| Crystal | Functional | Voigt-Reuss-Hill Poisson ratio ν$_{VRH}$ | Longitudinal wave speed c$_{L}$ in a polycrystal [km/s] | Transverse wave speed c$_{T}$ in a polycrystalline solid [km/s] | Debye temperature from elastic wave velocities [K] |
|---|---|---|---|---|---|
| C15 ZrNi$_{2}$ | DFT (PBEsol) | 0.307 | 5.840 | 3.084 | 430.8 |